r2SCAN+rVV10 gives the reaction PH3(g) + H* → PH2* + H2(g) (exchange with a surface group; the two bonds swap partners) at a surface Ge atom on H/Ge(110) (1.36 nm² surface cell) a P-Ge distance at the transition state (a bond that the reaction forms) of 2.76 Å, a H-H distance at the transition state (a bond that the reaction forms) of 0.98 Å, a P-H distance at the transition state (a bond that the reaction breaks) of 1.67 Å, a Ge-H distance at the transition state (a bond that the reaction breaks) of 1.88 Å and a lower bound on the transition state's imaginary frequency of 1137 cm-1.